Calculated properties

Task: estimate the r2SCAN with HSE06's shift result for amorphous Ge–Te (21 at.% Ge and 79 at.% Te) (remark: a learned potential made the glass).
Answer: index of refraction at 1550 nm 4.522

Task: estimate the r2SCAN with HSE06's shift result for amorphous Ge25Si8S43Se24 (remark: a learned potential made the glass).
Answer: index of refraction at 1550 nm 2.139